DFT results

When WNa2O2F4 (space group Pbcn) is calculated with r²SCAN, the electronic permittivity is 2.26, the ionic permittivity is 3.48, the refractive index is 1.50, the birefringence is 0.035, the reflectance below the gap is 0.040 and the electronic polarisability is 8.75 Å³ per formula unit.

When MgZnSnF6 (space group P312) is calculated with r²SCAN, the electronic permittivity is 2.66, the ionic permittivity is 17.8, the refractive index is 1.63, the birefringence is 0.014, the reflectance below the gap is 0.058 and the electronic polarisability is 10.6 Å³ per formula unit.

When TaMnMg2O6 (space group P1) is calculated with HSE06, the electronic permittivity is 4.29, the refractive index is 2.07, the birefringence is 0.132, the reflectance below the gap is 0.122 and the electronic polarisability is 13.3 Å³ per formula unit.

We ran r²SCAN on UCd2O5 (space group C2/c) and found that its electronic permittivity is 4.48, its ionic permittivity is 9.91, its refractive index is 2.12, its birefringence is 0.073, its reflectance below the gap is 0.128 and its electronic polarisability is 15.0 Å³ per formula unit.

We ran HSE06 on MnCa5Se6 (space group C2/m) and found that its electronic permittivity is 5.37, its refractive index is 2.32, its birefringence is 0.002, its reflectance below the gap is 0.158 and its electronic polarisability is 42.1 Å³ per formula unit.

When YCaF5 (space group C2/c) is calculated with r²SCAN (remark: has imaginary modes), the electronic permittivity is 2.39, the refractive index is 1.55, the birefringence is 0.031, the reflectance below the gap is 0.046, the electronic polarisability is 6.69 Å³ per formula unit and the highest polar longitudinal frequency is 524 cm-1.

When KCuO2 (space group Cmcm) is calculated with r²SCAN, the electronic permittivity is 3.68, the ionic permittivity is 2.38, the refractive index is 1.92, the birefringence is 0.927, the reflectance below the gap is 0.099 and the electronic polarisability is 7.78 Å³ per formula unit.

When L-Mg2NF is calculated with HSE06, the electronic permittivity is 3.34, the refractive index is 1.83, the birefringence is 0.050, the reflectance below the gap is 0.086 and the electronic polarisability is 4.58 Å³ per formula unit.

When BaGa2O4 (space group Ama2) is calculated with r²SCAN, the electronic permittivity is 3.22, the ionic permittivity is 9.99, the refractive index is 1.80, the birefringence is 0.023, the reflectance below the gap is 0.081 and the electronic polarisability is 11.2 Å³ per formula unit.

We ran HSE06 on BaNaP3O6N3H3 (space group C2/m) and found that its electronic permittivity is 2.65, its refractive index is 1.63, its birefringence is 0.034, its reflectance below the gap is 0.057 and its electronic polarisability is 16.9 Å³ per formula unit.

When ZnRbP3O9 (space group R32) is calculated with r²SCAN (remark: has imaginary modes), the electronic permittivity is 2.27, the refractive index is 1.51, the birefringence is 0.012, the reflectance below the gap is 0.041, the electronic polarisability is 15.9 Å³ per formula unit and the highest polar longitudinal frequency is 1324 cm-1.

When CaLaMnNbO6 (space group Pc) is calculated with r2SCAN+U and HSE06, the electronic permittivity is 4.47, the ionic permittivity is 28.2, the refractive index is 2.11, the birefringence is 0.027, the reflectance below the gap is 0.128 and the electronic polarisability is 16.4 Å³ per formula unit.